Simulation summary

1. the gas-phase protolysis Ru(dmpd)2 + CH3OH → Ru(CH3O)(dmpd) + Hdmpd, Hdmpd: 2,4-dimethyl-1,3-pentadiene, dmpd: 2,4-dimethylpentadienyl: ωB97X-D3(BJ) Ru-O distance (new bond in the first product) 1.87 Å, Ru-O Mayer bond order (new bond in the first product) 0.77, Hirshfeld charge on the Ru in the first product 0.42 e, H-C distance (new bond in the second product) 1.10 Å, H-C Mayer bond order (new bond in the second product) 0.96
2. reactant complex of the gas-phase reaction Ru(acac)2(CO)2 + C6H5OH → Ru(OC6H5)(acac)(CO)2 + Hacac, singlet; second reactant: a molecular model of a phenolic hydroxyl; surface modeled: an oxidised carbon mask, or a resist; Hacac: acetylacetone (enol), acac: acetylacetonate: ωB97X-D3(BJ) Ru-O distance (bond that the reaction breaks) 2.05 Å, Ru-O Mayer bond order (bond that the reaction breaks) 0.85, H-O distance (bond that the reaction breaks) 0.98 Å, H-O Mayer bond order (bond that the reaction breaks) 0.94, Ru-O distance (bond that the reaction forms) 4.13 Å, Ru-O Mayer bond order (bond that the reaction forms) 0.00
3. an intermediate of the gas-phase ligand exchange Ru(acac)2(CO)2 + Al(CH3)2Cl → Ru(acac)Cl(CO)2 + Al(acac)(CH3)2, singlet, with both the old and the new bonds; acac: acetylacetonate: ωB97X-D3(BJ) Ru-O distance (bond that the reaction breaks) 2.10 Å, Ru-O Mayer bond order (bond that the reaction breaks) 0.26, Al-Cl distance (bond that the reaction breaks) 2.33 Å, Al-Cl Mayer bond order (bond that the reaction breaks) 0.58, Ru-Cl distance (bond that the reaction forms) 2.39 Å, Ru-Cl Mayer bond order (bond that the reaction forms) 0.73